r2SCAN + Landauer transport predicts that the Σ7 (111) twist GB in fcc Cu containing Ti (substitutional (Cu replaced), solute loading 2.58 atoms per nm²) (remark: this method missed its lab check on pure metals' clean boundaries; the solute changed the boundary's structure; may not be converged) has an added area-specific resistance vs. the undoped boundary of 0.329 fΩ m², a specific resistance (resistance × area) of 0.433 fΩ m², a mean electron reflection probability of 32.5 % and a Landauer G/A of 0.7521 ×10¹⁵ S/m².

r2SCAN on r2SCAN+rVV10 geometries gives one He atom in amorphous LaAlO3 (at one cell's lowest site, centred 2.56 Å from the nearest atom of the undisturbed glass, closest contacts He to O 2.62 Å and He to O 2.63 Å) (remark: not checked against measurements; a learned potential made the glass) an energy of solution from the gas phase (negative if energetically favourable) of 0.17 eV.

r2SCAN+rVV10 gives a 4-atom Co cluster on the bare, p(2×2)-reconstructed Si(100) surface with buckled dimers (remark: this method missed its lab check; reactions weren't searched for, so a lower one may exist) an energy of the surface-bond-breaking configuration relative to the lowest-energy intact configuration of -0.13 eV.

DFT-HSE06 gives interstitial H near the interfaces of the Si(110)/SiO₂/HfO₂ stack (3.4 Å from interface 1 into the Si, upper Si(110)–SiO₂ interface, q = +1: bonded to 2 Si, q = -1: bonded to 1 Si) (remark: one site in one model; a metastable level; this method missed its lab check; includes rebonding) an optical (vertical) transition level ε_opt(+1→0) above the valence band edge of Si of 1.11 eV, an E_relax after vertical transition (+1 → 0) of 0.23 eV, an optical (vertical) transition level ε_opt(0→+1) above the valence band edge of Si of 0.59 eV, an E_relax after vertical transition (0 → +1) of 0.29 eV and a mass-weighted atomic displacement on charge capture or emission, ΔQ (+1/0) of 7.4 amu^½ Å.

DD-PBE0 on r2SCAN geometries gives amorphous SiO₂ with one OH group to six Si, containing one interstitial Ir atom (q = 0, ensemble mean over amorphous models, lowest-energy site in each) (remark: not checked against measurements; the glass is a bond-switching model) a solution energy with a gas-phase Ir atom as reference of -1.95 eV.

DFT-HSE06 predicts that a pair made of a nitrogen vacancy and hydrogen in an interstitial position (V_N–Hᵢ) in beta-N₄Si₃ (N site with Si coordination number 3 and average bond distance 1.73 Å, supercell moment 0 μB for charge 0, 1 μB for charge -1, metastable atomic arrangement for charge -1) (remark: one charge is never the lowest (negative U); such values missed their lab check) has a reorganisation energy λ for q = 0, starting at the q = -1 equilibrium geometry of 0.87 eV, a Huang–Rhys factor S for relaxation in charge state 0 from the geometry of charge state -1 of 17, an effective phonon energy ħΩ in charge state 0, along the 0/-1 configuration coordinate of 43 meV, a reorganisation energy λ for q = -1, starting at the q = 0 equilibrium geometry of 0.78 eV, a Huang–Rhys factor S for relaxation in charge state -1 from the geometry of charge state 0 of 16 and an effective phonon energy ħΩ in charge state -1, along the 0/-1 configuration coordinate of 41 meV.

BEEF-vdW on rev-vdW-DF2 geometries predicts that an ordered monolayer of the aminosilane C16H37NSi (O-H* + R-SiMe2(NMe2) → O-SiMe2R* + HNMe2, R = dodecyl) on hydroxylated rutile SnO2(110), with 4.7 terminal OH and 4.7 bridging OH per nm² (remark: not checked against measurements; sensitive to the slab's thickness; a small difference, which magnifies errors) has an energy change per molecule added on taking the packing density from 2.33 to 3.11 per nm² (negative if energy is released) of 1.0 eV.

DFT-HSE06 gives a pair made of substitutional germanium and a carbon interstitial (Ge_C–Cᵢ) in C (Fd3̄m, cubic) (ground-state configuration in each charge state) a minimum principal component of the elastic dipole tensor, charge state -1, Fermi level at the valence band maximum (positive for expansion) of 38.2 eV, an intermediate principal value of the elastic dipole tensor (positive = expansive) for charge state -1, Fermi level at the VBM of 49.5 eV and a most positive principal value of the elastic dipole tensor for charge state -1, Fermi level pinned at the VBM (positive for an expansive defect) of 97.8 eV.

RPBE//rev-vdW-DF2 predicts that the decomposition of Ni(CH₂CHCH₂)₂* to Ni(CH₂CHCH₂)* + CH₂CHCH₂* on CH₂CHCH₂-covered Al/Ni-terminated NiAl(110) at 2.1 CH₂CHCH₂/nm² (0.94 nm² of surface per periodic cell) (remark: the reactant is unbound in this method, so this means little) has an activation barrier relative to the adsorbed reactant of 0.18 eV.

rev-vdW-DF2 predicts that the reaction MoH2Cp2* + O* → MoH2(Cp)* + cyclo[CH(O)CHCHCHCH]* on Mo(110) has a change in forward activation energy on including zero-point energy of 0.01 eV.

rev-vdW-DF2 gives C2H5OH(ads) on clean Re(0001) (associative (non-dissociative) adsorption at 0.95 nm⁻²) a shortest O-Re bond length between adsorbate and surface of 2.32 Å.

DD-PBE0 on HSE06 geometries gives Si on Zr's site next to Si on Zr's site in monoclinic ZrO2 (P21/c) (charge -1, spin 1/2, about C1 symmetry, nucleus: Zr with 7 O at 2.07 to 2.26 Å, 3.37 Å from the atom with the most spin) (remark: hardly checked against measurements for such a metal; this charge is never the stable one; much of the isotropic part may be the PAW potential's error; the isotropic part is numerically unsure by about 3 MHz; the orbital term is left out, and may be large; the isotropic part lacks core polarization) a ⁹¹Zr Fermi contact term A_iso of 19.3 MHz.

rev-vdW-DF2 predicts that Rh(hfac)(CO)2 adsorbed on Rh(111) precovered with 0.6 hfac per nm² (1.57 nm² cell, hfac: hexafluoroacetylacetonate) (remark: this method missed its lab check on clean surfaces) has an adsorption energy (negative values indicate binding) of -3.24 eV and an E_ads − E_ads(clean surface), positive if weaker of 0.14 eV.

DFT-HSE06 predicts that a pair made of a lutetium-for-hafnium substitution and an oxygen vacancy (LuHf–VO) in m-HfO₂ (ground-state configuration in each charge state) (remark: not checked against measurements) has a minimum principal component of the elastic dipole tensor, charge state +1, Fermi level at the valence band maximum (positive for expansion) of 2.6 eV, an intermediate principal value of the elastic dipole tensor (positive = expansive) for charge state +1, Fermi level at the VBM of 6.0 eV and a most positive principal value of the elastic dipole tensor for charge state +1, Fermi level pinned at the VBM (positive for an expansive defect) of 6.8 eV.

ωB97M-V/SMD//B3LYP-D4 predicts that the Si–Ge oxidation reaction between HO₂⁻ and the Si(OH)₃–Ge(SiH₃)₃ molecular cluster model of SiGe in aqueous solution (with 3 extra water molecules treated explicitly, 1 mol L⁻¹ etchant, oxidation via a multistep mechanism) (remark: this method missed its lab check) has a Gibbs energy change ΔG for forming the prereaction complex from the separated reactants at 25 °C of 1.9 kJ/mol, a ΔG‡(TS1) vs. separated reactants (Si–O formation, 25 °C) of 23.7 kJ/mol, a ΔG of the first intermediate (adduct) vs. separated reactants at 25 °C of -5.2 kJ/mol, a Gibbs free energy of TS2 (Si–Ge bond cleavage) relative to the separated reactants at 25 °C of -4.7 kJ/mol, a G_rel of intermediate 2 after bond scission and attachment of a new group to the center (25 °C, reference: separated reactants) of -55.0 kJ/mol and a free energy of transition state 3 relative to the isolated reactants, Ge-O bond forming as the O-O bond breaks, 25 °C of -8.0 kJ/mol.

ωB97M-V/SMD//B3LYP-D4 predicts that the first transition state in the aqueous cleavage of the Si-O bond of Si(OH)3-OHf(OH)3 (a cluster model of a silicate of Hf) by F⁻ (3 further explicit waters, etchant at 1 mol/L, associative path; at this point: Si-F forms) has a Si-O WBO (bond to leaving group) of 0.78, an intrinsic atomic orbital (IAO) charge of the departing oxygen of -0.98 e and a WBI(Si–F, forming) of 0.28.